First-principles data

DD-PBE0 on HSE06 geometries gives Al on Si's site next to Si on C's site in 4H-SiC (space group P63mc) (4H polytype, charge 0, spin 1/2, on the quasi-cubic site of C and the quasi-cubic site of Si, about C3v symmetry, nucleus: Si with 4 C at 1.87 to 1.92 Å, 4.73 Å from the atom with the most spin, mean of 3 alike) (remark: the isotropic part lacks core polarization) an isotropic part of the ²⁹Si hyperfine tensor of -10.9 MHz and a ²⁹Si anisotropic HFCC A_aniso (A∥ = A_iso + 2A_aniso) of -2.51 MHz. r2SCAN on HSE06 geometries predicts that a nearest-neighbor In(Si)–S(Si) pair in c-silicon (charge 0, spin 1/2, about C3v symmetry, nucleus: Si with 4 Si at 2.36 Å, 4.49 Å from the atom with the most spin, mean of 3 alike) (remark: probably depends on the cell's size; the isotropic part lacks core polarization) has an isotropic part of the ²⁹Si hyperfine tensor of -7.98 MHz and a ²⁹Si anisotropic HFCC A_aniso (A∥ = A_iso + 2A_aniso) of 0.06 MHz. HSE06 predicts that B on Si's site next to interstitial Na in α-quartz SiO2 (space group P3221) (charge -1, spin 1/2, about C1 symmetry, nucleus: Si with 4 O at 1.66 to 1.75 Å, with the most spin) (remark: this charge is never the stable one; the isotropic part lacks core polarization) has an isotropic part of the ²⁹Si hyperfine tensor of -979 MHz and a ²⁹Si anisotropic HFCC A_aniso (A∥ = A_iso + 2A_aniso) of -37.5 MHz.